Computed values

formula	symmetry	system	method	remark	result
rock-salt SnSe	Fm-3m	Cu substituting for Sn, 1 in 16	r²SCAN	doubtful: the cells may differ in a second way, such as a distortion that only some of them made, so their differences needn't come from the stated change	ΔE_sub 0.5 eV
ZrNbAlC	P-3m1	-	r²SCAN	-	DOS near EF (about ±0.4 eV) 0.361 states/eV per atom
PdNiZn5	P4/mmm, #123	neutral Ni-on-Zn antisite (14-fold site), 28-atom supercell	HSE06	-	DOS near EF (about ±0.4 eV) 0.295 states/eV per atom
Mn3Ga	P2_1/m, #11	Al-for-Ga substitution, sublattice concentration 1/8	r²SCAN	doubtful: the cells may be in different spin or electronic states, so their differences needn't come from the stated change	net spin magnetisation per cell 0.006 μB
Ti2CrCN2	Immm, #71	neutral Cr-on-Ti antisite, 30-atom simulation cell, with respect to the elemental phases	MACE-MPA-0 (machine-learned potential)	-	ΔEf 2.5 eV
TiTa2Ru4Al	-	film with its surfaces parallel to the (110) planes, roughly 9 Å in thickness, outermost Al sites occupied by Ir	PBEsol	-	DOS near EF (about ±0.2 eV) 0.729 states/eV per atom
AlVNb2O8	Cm, #8	-	HSE06	-	magnetic moment per atom 0.2 μ_B/atom
InGa2P2Sb (010) surface	Cm, #8	8.2 Å thin film	PBEsol	-	electron affinity (EA) 4.1 eV
Ti3Pt2Zn	Pmma, #51	vanadium-for-Ti substitution (next to 4 Pt, 4 Ti and 4 Zn), sublattice concentration 1/12	HSE06	doubtful	ΔE_sub 0.2 eV
Zr3Ta2Ti3Si8	Pm, #6	neutral missing Zr atom (site 2 of 3), 32-atom simulation cell, with respect to the elemental phases	HSE06	doubtful: it includes the strain energy of another functional's geometry	ΔEf 3.4 eV
Ta6RhPt5 (001) surface	Immm, #71	17.8 Å thin film	PBEsol	-	vacuum work function 4.6 eV
BaIr2B2 (101) surface	I4/mmm, #139	7.4 Å thin film	r²SCAN	-	average nearest-neighbour interatomic distance 2.228 Å; slab thickness between the outermost nuclei 5.949 Å; min. internuclear distance 2.017 Å
La2Pd4AgSi3	P-4m2	Au substituting for Pd (site 2 of 3), 1 in 16	r2SCAN+SOC	doubtful: it includes the strain energy of another functional's geometry	ΔE_sub 0.5 eV
In2Ga2P3As	Cm	-	DD-r2SCANH	-	calculated largest gap near EF 1.385 eV; calculated ε(lowest unoccupied) − ε(highest occupied) 1.385 eV
BaTiS4	C2/c	(001) surface, 5.6 Å film	HSE06	-	surface energy per unit area 0.2 J m⁻²
Y4Ag	I4/m, #87	Au-for-Ag substitution, sublattice concentration 1/5	PBEsol	-	ΔE_sub -1.1 eV
InAlBP3 (010) surface	Imm2, #44	7.4 Å thin film	HSE06	-	calculated direct band gap 1.234 eV
Al3P2As	P-4m2	neutral As-on-Al antisite (site 2 of 4), 48-atom cell, from the pure elements	r²SCAN	-	ΔEf 3.1 eV
CdZn3SeTe3	R3m, #160	Ga-for-Cd substitution, sublattice concentration 1/4	BEEF-vdW	-	ΔE_sub 0.8 eV
CaTaN2	R-3m	(10-10) surface, 9.1 Å film	PBEsol	-	surface energy per unit area 2.4 J m⁻²
GaAl2P2Sb	I-4m2, #119	-	LDA	-	calculated largest gap near EF 0.951 eV; calculated ε(lowest unoccupied) − ε(highest occupied) 0.951 eV
L12 TiPd3	Pm-3m	-	PBEsol	doubtful: the average over energy may be far from the value at the Fermi level itself, and can even change the other way	DOS near EF (about ±0.4 eV) 0.871 states/eV per atom
Ni2CuAl2	P3m1	-	r2SCAN+rVV10	-	calculated band gap 0.0 eV
Hf2Nb2Zn (110) surface	I4/mmm, #139	9.4 Å thin film	HSEsol	-	vacuum work function 4.6 eV